First-principles data

Calculations on CdInAsTe (Pmn2₁) with the study of doping limits (r2SCAN+rVV10, against HSE06's band edges) yield a Fermi-level limit for hole doping, measured upward from the top of the valence band of 0.10 eV and an n-type pinning energy below the CBM of -0.50 eV.
Calculations on CdZn3Sn4N8 (P-4) with the study of doping limits (r2SCAN, against HSE06's band edges) yield a Fermi-level limit for hole doping, measured upward from the top of the valence band of 1.49 eV and an n-type pinning energy below the CBM of -1.49 eV.